First-principles data

Calculations on the bilayer of WSSe (S-W-Se from the bottom) over WSSe (Se-W-S from the bottom) along the sliding path from AbA BcB to AbA CaC (at -4% biaxial strain, sites lettered from the bottom, anions in capitals) with r2SCAN+rVV10 (remark: not checked against measurements) yield an energy of a shear domain wall (Frenkel-Kontorova model) of 1.046 eV/nm, an energy of a tensile domain wall (Frenkel-Kontorova model) of 1.647 eV/nm and a width of a tensile domain wall (Frenkel-Kontorova model) of 7.99 nm. Calculations on In2SeTe (GaSe structure) bilayer, layers ordered Te-In-In-Se then Se-In-In-Te going up, under AbbA BccB → AbbA CaaC sliding (sites lettered from the bottom, anions in capitals) with DFT-LDA (remark: not checked against measurements) yield an energy of a shear domain wall (Frenkel-Kontorova model) of 0.791 eV/nm, an energy of a tensile domain wall (Frenkel-Kontorova model) of 1.307 eV/nm and a width of a tensile domain wall (Frenkel-Kontorova model) of 4.75 nm. With DFT-LDA, we obtain for 2L-MgBr2 (antiparallel, AbC AcB → AbC BaC sliding) (sites lettered from the bottom, anions in capitals) (remark: not checked against measurements) an energy of a shear domain wall (Frenkel-Kontorova model) of 0.405 eV/nm, an energy of a tensile domain wall (Frenkel-Kontorova model) of 0.663 eV/nm and a width of a tensile domain wall (Frenkel-Kontorova model) of 5.84 nm. With rev-vdW-DF2, we obtain for the bilayer of MoSSe (Se-Mo-S from the bottom) over MoSSe (S-Mo-Se from the bottom) along the sliding path from AbA BcB to AbA CaC (under a vertical pressure of 2 GPa, sites lettered from the bottom, anions in capitals) (remark: not checked against measurements; sensitive to the choice of valence shells) an energy of a shear domain wall (Frenkel-Kontorova model) of 1.201 eV/nm, an energy of a tensile domain wall (Frenkel-Kontorova model) of 1.927 eV/nm and a width of a tensile domain wall (Frenkel-Kontorova model) of 4.73 nm. Calculations on an α-In2Se3-type In2S3 bilayer with the fourfold sides facing outward, sliding AbBcA BaCcB → AbBcA CbAaC (at +2% biaxial strain, sites lettered from the bottom, anions in capitals) with DFT-LDA (remark: not checked against measurements) yield an energy of a shear domain wall (Frenkel-Kontorova model) of 0.807 eV/nm, an energy of a tensile domain wall (Frenkel-Kontorova model) of 1.437 eV/nm and a width of a tensile domain wall (Frenkel-Kontorova model) of 5.32 nm. Calculations on a parallel GaSe homobilayer undergoing a sliding-induced stacking transition from AbbA BccB to AbbA CaaC (under a vertical pressure of 4 GPa, sites lettered from the bottom, anions in capitals) with r2SCAN+rVV10 (remark: not checked against measurements) yield an energy of a shear domain wall (Frenkel-Kontorova model) of 1.248 eV/nm, an energy of a tensile domain wall (Frenkel-Kontorova model) of 2.026 eV/nm and a width of a tensile domain wall (Frenkel-Kontorova model) of 4.01 nm. Calculations on a parallel MoSi2N4 bilayer sliding from AbBcBbA BcCaCcB to AbBcBbA CaAbAaC stacking (at -4% biaxial strain, sites lettered from the bottom, anions in capitals) with r2SCAN+rVV10 (remark: not checked against measurements) yield an energy of a shear domain wall (Frenkel-Kontorova model) of 1.512 eV/nm, an energy of a tensile domain wall (Frenkel-Kontorova model) of 2.640 eV/nm and a width of a tensile domain wall (Frenkel-Kontorova model) of 14.49 nm.